Calculated properties

| Formula | Space group | System | Theory | Remark | Result |
|---|---|---|---|---|---|
| Sr2Pd3InSn4 | P-4m2, tetragonal | neutral indium self-interstitial (In_i), 30 atoms per supercell | GGA-PBEsol | - | density of states within about 0.4 eV of the Fermi level 0.362 states/eV per atom |
| CaTi2O4 | Cmcm | Na substituting for Ti, 1 in 12 | GGA-PBEsol | - | density of states within about 0.4 eV of the Fermi level 0.383 states/eV per atom |
| CaMgAg4Au | I-4m2, tetragonal | - | GGA-PBEsol | - | density of states within about 0.4 eV of the Fermi level 0.386 states/eV per atom; energy of mixing from CaMgAg5 and CaMgAu5 in the I-4m2 structure 0.780 meV/atom |
| MnFe4Co3 | R-3m | neutral Fe-on-Mn antisite, 32-atom cell | GGA-PBEsol | - | density of states within about 0.4 eV of the Fermi level 0.708 states/eV per atom; spin polarisation near the Fermi level 4.14 %; net spin moment of the cell 71.45 μB; largest spin moment on one atom 2.699 μB |
| Ca2Pt4AuSn3 | P-4m2, tetragonal | - | GGA-PBEsol | - | density of states within about 0.4 eV of the Fermi level 0.416 states/eV per atom |
| Mg5Au3 | I4/mcm, tetragonal | zinc on the gold site (Zn_Au) (next to 10 Mg), 16.7% Zn doping | M11-L | doubtful | density of states within about 0.4 eV of the Fermi level 0.222 states/eV per atom |
| Zr5Ni4Al | P4/m | Nb substituting for Zr (4-fold site), 1 in 15 | AM05 | - | density of states within about 0.4 eV of the Fermi level 0.830 states/eV per atom |
| AuNiSb | F-43m, cubic | mercury on the gold site (Hg_Au), on 1 of 8 sublattice sites | HSE | - | density of states within about 0.4 eV of the Fermi level 0.402 states/eV per atom |